DFT results

Crystal, Method, Result
cubic sodium bromide (100)/tetragonal AlInP2(100) [zincblende (110)] heterojunction, r2SCAN+rVV10 with HSE06 band edges, barrier height for holes going from NaBr to AlInP2 -1.86 eV; barrier height for electrons going from AlInP2 to NaBr 1.29 eV
trigonal magnesium chloride (0001)/indium monoselenide (0001) (P-6m2) heterojunction, r2SCAN+rVV10 with HSE06 band edges, barrier height for holes going from MgCl2 to InSe -3.28 eV; barrier height for electrons going from InSe to MgCl2 2.62 eV